* 3C-silicon carbide in #216, scandium at the silicon position, total spin moment of 0 μB in the +1 charge state and 1 μB in the 0 charge state: r2SCAN meta-GGA (remark: the spin is unsure; may be a broken-symmetry spin state; one charge would lose its carrier to a band; such energies were too low in their lab check) vertical emission energy for recombination of a conduction band electron with the defect in charge state +1 1.66 eV, vertical photoionization energy for hole emission from charge state +1 0.07 eV
* wurtzite aluminum nitride in #186, manganese at the aluminum position, total spin moment of 3 μB in the +1 charge state and 4 μB in the 0 charge state: HSE06 hybrid DFT (remark: such energies were too low in their lab check) vertical emission energy for recombination of a conduction band electron with the defect in charge state +1 3.43 eV, vertical absorption energy for exciting an electron from the defect at charge 0 to the conduction band 5.00 eV, vertical emission energy for radiative hole capture at charge state 0 0.59 eV, vertical photoionization energy for hole emission from charge state +1 2.16 eV
* HZO in #7, germanium at the hafnium position, total spin moment of 1 μB in the -1 charge state and 0 μB in the -2 charge state: HSE06 hybrid DFT (remark: one charge is never the lowest (negative U); the host also self-traps holes; such energies were too low in their lab check) vertical emission energy for radiative hole capture at charge state -2 2.32 eV, vertical photoionization energy for hole emission from charge state -1 4.85 eV
* monoclinic hafnium oxide in #14, oxygen vacancy adjacent to titanium at the hafnium position, O site surrounded by 3 Hf atoms averaging 2.08 Å away, m_tot(q = 0) = 2 μB, m_tot(q = -1) = 1 μB, q = -1 not in its ground-state configuration: DD-r2SCAN (remark: the host also self-traps holes; such values missed their lab check) vertical emission energy for radiative hole capture at charge state -1 3.99 eV, vertical photoionization energy for hole emission from charge state 0 5.89 eV
* bixbyite indium oxide, ruthenium at the indium position, In site with 6 O ligands, mean bond length 2.18 Å, net spin moment 3 μB when the charge is +2 and 2 μB when it is +1: HSE06 hybrid DFT (remark: the host also self-traps holes; such energies were too low in their lab check) vertical emission energy for radiative hole capture at charge state +1 0.62 eV, vertical photoionization energy for hole emission from charge state +2 2.06 eV
* monoclinic gallium oxide, oxygen vacancy adjacent to lithium at the gallium position, mean bond lengths 2.00 Å to the 6 O neighbours of the Ga site and 1.87 Å to the 3 Ga neighbours of the O site, net magnetization 1 μB at charge -1 and 0 μB at charge -2, metastable configuration of charge -1: DD-r2SCAN (remark: one charge is never the lowest (negative U); such values missed their lab check) vertical emission energy for recombination of a conduction band electron with the defect in charge state -1 0.63 eV, vertical absorption energy for exciting an electron from the defect at charge -2 to the conduction band 3.55 eV
* diamond cubic Si in Fd-3m, Bi on Si's site next to Te on Si's site, net spin 1 μB at charge +2 and 0 μB at charge +1: HSE06 hybrid DFT (remark: one charge is never the lowest (negative U); it has rearranged away from the named sites; the pair isn't bound at some charges; such energies were too low in their lab check) vertical emission energy for recombination of a conduction band electron with the defect in charge state +2 0.59 eV, vertical photoionization energy for hole emission from charge state +2 0.55 eV
* wurtzite GaN in P63mc, Si on Ga's site next to interstitial H, net spin 1 μB at charge +1 and 0 μB at charge 0: r2SCAN meta-GGA (remark: one charge is never the lowest (negative U); the pair isn't bound at some charges; such energies were too low in their lab check) vertical emission energy for recombination of a conduction band electron with the defect in charge state +1 0.42 eV, vertical photoionization energy for hole emission from charge state +1 1.95 eV